Calculated properties

| Compound | Symmetry | Case | Functional | Remark | Result |
|---|---|---|---|---|---|
| Ruddlesden–Popper Sn2Ba3O7 | - | v(Sn) | r2SCAN with HSE06 band edges | - | (4+/3+) level relative to the valence band maximum 0.23 eV; (4+/3+) level's depth below the conduction band minimum 3.31 eV; (3+/2+) level relative to the valence band maximum 0.86 eV; (3+/2+) level's depth below the conduction band minimum 2.68 eV; (2+/1+) level relative to the valence band maximum 0.96 eV; (2+/1+) level's depth below the conduction band minimum 2.58 eV |
| c-indium(III) oxide | - | Be(In) | HSE06 hybrid DFT | - | (0/1−) level relative to the valence band maximum 1.14 eV; (0/1−) level's depth below the conduction band minimum 1.46 eV |
| lutetium tantalate | I41/a | Ta(Lu) | r2SCAN with HSE06 band edges | further charges may be stable | (2+/1+) level relative to the valence band maximum 4.43 eV; (2+/1+) level's depth below the conduction band minimum 1.58 eV; (1+/0) level relative to the valence band maximum 5.05 eV; (1+/0) level's depth below the conduction band minimum 0.96 eV |
| ThCr2Si2-type Ni2BaAs2(103) slab | - | terminated by Ni over As | r2SCAN meta-GGA | - | average surface stress (f_xx + f_yy)/2 (positive in tension) 0.1 N/m |
| FeGaO3 | R-3c | random substitutional alloy | r2SCAN+U | - | mixing energy per atom (ΔE_mix) 18.9 meV atom⁻¹; symmetric Margules parameter W 0.189 eV per shared site; net spin moment m_s 0.00 Bohr magnetons per atom; density 5.81 g cm⁻³; departure of the cell volume from Vegard's law (positive if larger) 0.4 % |
| CdHgS2 | Pmn21 | Hg(Cd), optimal growth conditions for forming the defect | r2SCAN+rVV10 with HSE06 band edges | - | formation energy at the VBM for charge state +2 0.23 eV; formation energy at the VBM for charge state 0 0.10 eV |
| monoclinic hafnia | - | Sc(Hf)–Ba(Hf) pair | PBE0 | - | E_bind (> 0 is attractive) for Ba(Hf) (q = -2) + Sc(Hf) (q = -1) -> (Ba(Hf)–Sc(Hf)) (q = -3) -0.21 eV |
| SnGeTe2 | R3m | As on Ge's site, in the growth that favours it most | r2SCAN+rVV10 with HSE06 band edges | further charges may be stable | formation energy at the VBM for charge state +1 0.61 eV; formation energy at the VBM for charge state 0 0.83 eV; formation energy at the VBM for charge state -1 0.86 eV |
| PaOIBr | R3m | - | r2SCAN+rVV10 | - | geometric thickness of one layer (without vdW radii) 4.53 Å; lattice strain on going from bulk to free-standing monolayer 0.0 %; center-to-center distance between adjacent layers in the bulk 7.84 Å; minimum interlayer atom–atom distance 4.00 Å |
| LaBaSi2(021) slab | Cmcm | terminated by La over Si | r2SCAN meta-GGA | - | E_vac − E_F 2.09 eV |
| ZnMgTeSe(11-20) slab | R3m | terminated by ZnMgTeSe over ZnMgTeSe | r2SCAN+rVV10 | - | E_surf 0.52 J m⁻² |
| A-type lanthana | - | Sr(La)–N(O) pair | HSE06 hybrid DFT | the host may rearrange around N_O–Sr_La(+4); N_O–Sr_La(+4) may not be converged | metastable (5+/4+) level relative to the valence band maximum 0.29 eV; metastable (5+/4+) level's depth below the conduction band minimum 5.02 eV |
| Ir2La3(11-26) slab | R-3 | terminated by La3Ir over La3Ir4 | r2SCAN meta-GGA | - | outward relaxation of surface Ir atoms relative to the slab center -0.79 Å |
| alpha-MnSe | Fm-3m | (210) surface, ending in MnSe over MnSe, from the bulk band edges | r2SCAN meta-GGA | - | ionisation energy 4.71 eV |
| yttrium gallium garnet | Ia-3d | Zr(Y) | r2SCAN with HSE06 band edges | further charges may be stable | ZPL position for hole capture by a center of charge 0 4.49 eV; lattice reorganization energy λ (h⁺ capture, initial q = 0) 0.82 eV; mean energy of the phonons coupled to hole capture by a centre of charge 0 68 meV; lower-bound Huang-Rhys factor for capture of a hole by the defect with charge 0 12.1; classical barrier for nonradiative hole capture in charge state 0 4.11 eV; PL band maximum ħω_max for radiative capture of a VBM hole in charge state 0 3.67 eV |
| beta-gallium(III) oxide | - | S(O)–S(O) pair | HSE06 hybrid DFT | S_O–S_O(+4) may not be converged; the host may rearrange around S_O–S_O(+4) | (4+/2+) level relative to the valence band maximum 0.70 eV; (4+/2+) level's depth below the conduction band minimum 3.49 eV |
| Ga3Ir(100) slab | P42/mnm | terminated by 2 Ga over 2 Ga and Ir | r2SCAN meta-GGA | - | E_vac − E_F 4.44 eV |
| InScO3 | R-3 | small hole polaron | r2SCAN meta-GGA | - | self-trapping energy E_ST 0.43 eV; level position above the VBM 1.32 eV; distortion energy E_dist 0.89 eV; activation energy for hopping 0.14 eV |
| chalcopyrite BeGeP2 | - | Co(Ge) | r2SCAN with HSE06 band edges | - | ZPL (e⁻ capture at q = 0) 0.96 eV; lattice relaxation energy for electron capture by the 0 charge state 0.22 eV; average phonon energy ⟨ħω⟩ for electron trapping at a defect of charge 0 39 meV; lower bound on the electron–phonon coupling strength (Huang–Rhys S) for electron capture at defect charge 0 5.7; classical electron capture barrier ΔE_b (initial charge 0) 0.62 eV; luminescence peak if a centre of charge 0 captures an electron radiatively 0.74 eV |
| CaBiRu2O7 | Fd-3m | random substitutional alloy | r2SCAN meta-GGA | - | mean nearest-neighbor Ca–O bond distance 2.21 Å; mean nearest-neighbor Bi–O bond distance 2.24 Å |
| beta-Si3N4 | P63/m | C on Si's site | r2SCAN meta-GGA | C_Si(-4) can rearrange into a lower defect; some electrons of C_Si(-4) may be the host's own; C_Si(-4) may not be converged | metastable (3−/4−) level relative to the valence band maximum 4.77 eV |
| Ga4Ti5(0001) slab | P63/mcm | terminated by 2 Ti (out of Ti2Ga) over Ti3Ga3 | r2SCAN meta-GGA | - | E_vac − E_F 3.30 eV |
| Zn5PtZr(100) slab | P4/mmm | terminated by ZrPtZn2 over 3 Zn | r2SCAN meta-GGA | - | E_vac − E_F 4.44 eV |
| LaCu0.5Pt0.5Ge2 | Cmcm | random substitutional alloy | r2SCAN meta-GGA | - | mean nearest-neighbor Cu–Ge bond distance 2.47 Å; mean nearest-neighbor Pt–Ge bond distance 2.51 Å |
| Be2PN3 | Cmc21 | Mn(Be) | r2SCAN with HSE06 band edges | - | luminescence band width at 300 K for capture of an electron by the defect with charge +1 0.67 eV |
| KHTeOF4 | P21 | (10-1) surface, ending in half a plane of F over half a plane of F and Te, from the bulk band edges | r2SCAN meta-GGA | - | ionisation energy 7.79 eV |
| copper gallium oxide(010) slab | Pna21 | terminated by O over CuGa | r2SCAN meta-GGA | - | calculated surface bandgap E_g 0.19 eV |
| ScGa7N8 | Cm | Ga on N's site, site 2a at 0.69 0 0.0, in the growth that favours it most | r2SCAN with HSE06 band edges | further charges may be stable | midgap formation energy 4.61 eV |
| C15b Laves phase Ni4MgCa(111) slab | - | terminated by half a layer of Ni over Mg | r2SCAN meta-GGA | - | E_vac − E_F 3.46 eV |
| Zn2Si2AsP3 | C2 | v(Si) | r2SCAN with HSE06 band edges | further charges may be stable | (2+/1+) level relative to the valence band maximum 0.33 eV; (2+/1+) level's depth below the conduction band minimum 1.57 eV; (1+/0) level relative to the valence band maximum 0.65 eV; (1+/0) level's depth below the conduction band minimum 1.25 eV; (0/3−) level relative to the valence band maximum 1.61 eV; (0/3−) level's depth below the conduction band minimum 0.28 eV |
| Cu2SiTe3 | Cc | H(i) | r2SCAN+rVV10 with HSE06 band edges | - | (0/1−) level relative to the valence band maximum 0.03 eV; (0/1−) level's depth below the conduction band minimum 0.84 eV |
| ZnAg4Sc5(001) slab | P4/mmm | terminated by Ag over Sc, Ag, Sc, Ag, Sc and Ag | r2SCAN meta-GGA | - | E_vac − E_F 4.09 eV |